DFT results

Ti$_3$WN$_6$ (space group No. 193) by DFT-r2SCAN => formation energy per atom -0.93 eV/atom
Mn$_2$WO$_4$ (space group No. 227) by r²SCAN+U => formation energy per atom -1.83 eV/atom
Mg$_5$SiP$_2$ (space group No. 2) by r²SCAN+rVV10 => V/N 21.5 Å^3/atom
ZnAlGeN$_3$ (space group No. 4) by DFT-r2SCAN => V/N 11.0 Å^3/atom
Li$_5$Mn$_2$P$_3$O$_6$ (space group No. 3) by DFT-HSE06 => calculated E$_g$^dir 1.34 eV, theoretical density 2.76 g/cm^3, decomposition energy (negative if stable) 57 meV atom⁻¹
Ni$_3$Pt$_4$ (space group No. 139) by DFT-r2SCAN => shear modulus μ 101 GPa, tensile modulus 266 GPa
ReRuIr$_2$ (space group No. 63) by DFT-r2SCAN => shear modulus μ 219 GPa, tensile modulus 552 GPa
CaCuVOF$_6$ (space group No. 46) by DFT-r2SCAN => bulk modulus B 62 GPa
Zn$_2$Ga$_2$O$_5$ (space group No. 63) by DFT-r2SCAN => V/N 11.6 Å^3/atom
Cs$_2$Ag$_4$CdFe$_6$F$_{26}$ (space group No. 12) by DFT-r2SCAN (remark: the magnetic order is undecided) => magnetic moment 0.00 μ_B/atom
KPbP (space group R3m), no spin by r²SCAN+rVV10 => formation energy per atom -0.38 eV/atom
SrSnNbN$_3$ (space group No. 54) by DFT-r2SCAN => calculated E$_g$^dir 0.49 eV
SrNiHf₂O₆ (space group Pmma, No. 51) by r²SCAN+U => magnetic moment 0.00 μ_B/atom
LiAlH$_4$ (space group No. 30) by r²SCANh => calculated E$_g$^dir 5.50 eV, theoretical density 1.26 g/cm^3, decomposition energy (negative if stable) 6 meV atom⁻¹; vs measured: LiAlH4 (P21/c): density = 917 kg/m³ (298 K)
Li2RuVO6 (space group Pc), bands: r2scan by constrained RPA (on r²SCAN's bands without spin) => Hubbard parameter U of the frontier d bands in the constrained random-phase approximation 1.8 eV, Hund's exchange J$_H$ of the frontier d bands from constrained RPA 0.20 eV, cRPA U/W ratio of the frontier d bands 0.78, energy needed to transfer an electron from one ion to another, normalized by its orbitals' broadening from hopping 1.04
ZnCo$_2$HfO$_6$ (space group No. 5) by r²SCAN+U => theoretical density 7.14 g/cm^3, decomposition energy (negative if stable) 107 meV atom⁻¹